ordered In0.5Ga0.5Te [R3m, #160]
functional: DFT (PBE)
remark: doubtful: the gap is so narrow that the bands may be crossed or inverted
calculated smallest direct gap: 0.108 eV